Computed values

We ran r²SCAN on zinc substituting for palladium in Hf2PdSb3 [P-4m2] (1-in-4 replacement) and found that its density of states within about 0.4 eV of the Fermi energy is 0.458 states/eV per atom. When the (11-20) surface of In2Al2PAs3 [P3m1] (6.2 Å film) is calculated with r²SCAN, the calculated minimum direct energy gap is 1.353 eV. We ran HSEsol on Rh3Si [I4/mcm] and found that its density of states within about 0.2 eV of the Fermi energy is 0.609 states/eV per atom. We ran HSE06 on neutral interstitial tellurium in ordered YTe0.5S0.5 [P6_3/mmc] (32-atom supercell) and found that its density of states within about 0.4 eV of the Fermi energy is 0.261 states/eV per atom. We ran LDA on Ba5Pd2Sn [Fmmm] and found that its calculated HOMO-LUMO gap is 0.000 eV. We ran PBEsol on nickel substituting for cobalt in Heusler Co2MnGa [Fm-3m] (1-in-16 replacement) and found that its substitutional energy is -0.15 eV. We ran PBEsol on the (0001) surface of VCo2Ni [R-3m] (6.0 Å film) (remark: doubtful) and found that its total magnetic moment per atom is 0.34 μB per atom. We ran HSE06+D3(BJ) on a neutral indium-site vacancy (site 2 of 7) in In7GaSe7S [Pm] (32-atom supercell, referenced to the pure elements) (remark: doubtful: it includes the strain energy of another functional's geometry) and found that its defect formation enthalpy ΔHf is 3.23 eV. When rocksalt magnesium monosulfide is calculated with PBEsol, the static dielectric constant ε0 is 14.6. Experiment gives MgS (Fm-3m) a static permittivity of 11 (rock salt). We ran vdW-DF-cx on the (11-20) surface of SrMg2As2 [P-3m1] (13.2 Å film) (remark: doubtful: it includes the strain energy of another functional's geometry) and found that its E_surf is 1.01 J m⁻². When the (001) facet of BaLa2SnO6 [P2_1/c] (4.4 Å thick film) is calculated with r²SCAN, the electron affinity χ is 1.15 eV. When In substituting for Hg in HgZn3S4 [P-43m] (1 in 4) is calculated with r²SCAN, the substitutional energy is 0.20 eV. We ran HISS on BaNbNiAs2 [I-4m2] and found that its density of states within about 0.4 eV of the Fermi energy is 0.492 states/eV per atom. We ran PET-OMAD-S (machine-learned potential) on neutral arsenic on the gallium site (site 1 of 3) in InGaAsSb [Pmm2] (24-atom supercell, referenced to the pure elements) and found that its defect formation enthalpy ΔHf is 1.37 eV. When the (11-20) surface of Ti2AlC [R3m] (6.1 Å film) is calculated with r²SCAN, the average nearest-neighbor distance is 2.197 Å, the film thickness t from the outermost nuclear positions is 4.502 Å and the minimum distance between any two atoms is 1.971 Å. We ran HISS on ordered Sc0.5In0.5N [P3m1] and found that its calculated band gap Eg is 2.81 eV. We ran HSE06 on Hg substituting for Al (site 5 of 5) in Ni2Al9 [P21/c] (1 in 36) and found that its substitutional energy is 0.74 eV. When the (101) facet of Hf3Ru2Pd [P4/mmm] (12.1 Å thick film) is calculated with HISS, the density of states within about 0.2 eV of the Fermi energy is 0.421 states/eV per atom. We ran PBEsol on a neutral Ga vacancy (site 5 of 5) in InGa5As5Sb [Pm] (24-atom cell, from the pure elements) (remark: doubtful) and found that its defect formation enthalpy ΔHf is 2.12 eV. We ran LDA on Sn2ZnO3 [Pmmn] (remark: without LO-TO splitting) and found that its maximum zone-center phonon frequency (no LO-TO splitting) is 563 cm-1. We ran r²SCAN on a neutral Au vacancy (next to 2 Ag and 6 In) in Au2AgIn2 [Pmmn] (30-atom cell) and found that its mean radial displacement of the defect's first coordination shell (positive outward) is -0.163 Å and its largest host-atom relaxation distance is 0.215 Å. When Li substituting for Mg (site 1 of 3) in Mg3CdZn4S8 [P3m1] (1 in 9) is calculated with HSE06, the substitutional energy is 2.71 eV. We ran PBEsol on the (110) facet of CsCl-type ScPt (11.5 Å thick film) and found that its density of states within about 0.2 eV of the Fermi energy is 0.587 states/eV per atom. When a neutral platinum-site vacancy in Pt3Pd3GeSi2 [P3] (27-atom supercell, referenced to the pure elements) is calculated with optB86b-vdW (remark: doubtful: it includes the strain energy of another functional's geometry), the defect formation enthalpy ΔHf is 1.35 eV.